1. Al$_{8}$Fe$_{4}$Th (C2/m, No. 12), neutral vacancy on the Al sublattice (14-fold site), supercell of 26 atoms: DFT (PBEsol) (remark: doubtful: it relaxed to a cell whose proportions differ from the given one's by over 8%) N(E) within ~0.4 eV of E$_{F}$ 0.673 states/eV per atom, spin polarization around the Fermi energy -31.42 %, total magnetic moment per cell 10.77 μ_B, largest local magnetic moment (spin contribution) 1.510 μ_B